Computed values

CrRu6Al5(100) (Cmmm, orthorhombic), top layer CrRu6Al5, then CrRu6Al5; r²SCAN; γ_surf 2.55 J/m^2
Mn3Ni (P63/mmc), (10-10) surface, ending in 2 Mn over MnNi; r²SCAN; γ_surf 1.73 J/m^2
potassium chlorostannate(10-2) (P21/c, monoclinic), top layer Cl, then KCl; r2SCAN+rVV10; γ_surf 0.16 J/m^2
trigonal dilithium hexafluorozirconate(0001), top layer a half-occupied layer of Li, then 3 F; r²SCAN; γ_surf 0.56 J/m^2
Mg4PdPt2Ag(0001) (R-3m, rhombohedral), top layer a half-occupied layer of Ag, then Mg; r²SCAN; γ_surf 1.13 J/m^2
MgMo2O5(110) (Cmcm, orthorhombic), top layer 2 O, then O; r2SCAN+U; γ_surf 0.82 J/m^2
BaIn2As2 (P2/m), (10-1) surface, ending in In over In and In; r2SCAN+rVV10; γ_surf 0.97 J/m^2
LaIrGe2(010) (Cmcm, orthorhombic), top layer Ge, then La; r²SCAN; γ_surf 1.30 J/m^2